r²SCAN+rVV10 gives a neutral sulfur self-interstitial in manganese sulfide [R-3m, rhombohedral] (in the sulfur-rich limit, using a cell of 28 atoms) (remark: doubtful: it includes the strain energy of another functional's geometry) a ΔEf of 3.66 eV.